First-principles data

When CoWMo6 [C2/m] is calculated with DFT-r2SCAN (remark: not the ground state; doubtful: the cell and its end members may not have kept one structure), the excess enthalpy over a mechanical mixture of Immm WMo3 and Immm CoMo3 is 7.205 meV atom⁻¹.